3C-SiC (F-43m), Cu on C's site, charge +2, 1 unpaired electron, no free-carrier scattering, 1e20 defects/cm³, 300 K, relaxation-time approximation / PBEsol (partly with r2SCAN force constants) + T-matrix and Boltzmann transport (remark: the same calculation in r2SCAN missed its lab check on dopants that give free carriers; the defect's scattering is probably a little low; leaves out scattering by the defect's spin or reorientation; may not be converged in the phonon mesh; rough, as its electronic state depends on the k-points; sensitive to a small gap between the defect's levels) / phonon frequency (below which 50% of the heat is carried): 3.6 THz / phonon mean free path (below which 50% of the heat is carried): 250 nm
ZnInGaO₄ (R3m), Pb on the Zn site (PbZn), ordered host, 1×10²⁰ defects per cm³ in charge state +2, at 300 K, within the RTA, excluding free-carrier scattering / PBEsol (partly with r2SCAN force constants) + T-matrix and Boltzmann transport (remark: the same calculation in r2SCAN missed its lab check on dopants that give free carriers; the defect's scattering is probably a little low; the real, disordered material conducts heat much less well) / phonon frequency (below which 50% of the heat is carried): 1.2 THz / phonon mean free path (below which 50% of the heat is carried): 210 nm
C (Fd3̄m), substitutional W impurity (WC), RTA at 300 K, 1×10²⁰ cm⁻³ defects in the +2 charge state, W displaced from the lattice site on relaxation, without phonon–carrier scattering / r2SCAN + T-matrix and Boltzmann transport (remark: this method missed its lab check on dopants that give free carriers) / phonon frequency (below which 50% of the heat is carried): 12 THz / phonon mean free path (below which 50% of the heat is carried): 89 nm
zinc-blende GaSb (F-43m), vacancy on Sb's site, charge +3, no free-carrier scattering, 1e20 defects/cm³, 300 K, relaxation-time approximation / r2SCAN + T-matrix and Boltzmann transport (remark: this method missed its lab check on dopants that give free carriers; the defect's scattering is probably a little low; a lower structure may have been missed; this charge state may not be the stable one) / phonon frequency (below which 50% of the heat is carried): 0.87 THz / phonon mean free path (below which 50% of the heat is carried): 170 nm
beta-Si₃N₄, Fe interstitial (Feᵢ), neutral charge state, spin moment 2 μB, defect density 1×10²⁰ cm⁻³, within the RTA at 300 K / r2SCAN + T-matrix and Boltzmann transport (remark: this method missed its lab check; leaves out scattering by the defect's spin or reorientation; may not be converged in the phonon mesh; this method makes the pure crystal's conductivity far too high; rough, as an atom is too loosely held to be harmonic) / phonon frequency (below which 50% of the heat is carried): 4.7 THz / phonon mean free path (below which 50% of the heat is carried): 230 nm